BaSO3 (P21/m) | HSE06+BSE | E_b^exc of the direct-exciton ground state: 1.046 eV | spectral position of the lowest-energy bright exciton: 4.877 eV | index of refraction n at a wavelength of 589 nm accounting for electron-hole attraction: 1.872
YCo2B2 (Fddd) | PBEsol | bulk modulus: 188 GPa
Ag4SnSb (P4/mmm), biaxially strained by +0.5% in the (110) plane | r2SCAN+SOC | electronic density of states near the Fermi level (within about 0.2 eV): 0.332 states/eV per atom | ΔE vs. the undeformed cell: 0.280 meV/atom | mean in-plane stress (negative in compression): 0.444 GPa
BaSrAg4S4 (C2/m) | PET-OMAD-S (machine-learned potential) | formation enthalpy: -0.90 eV per atom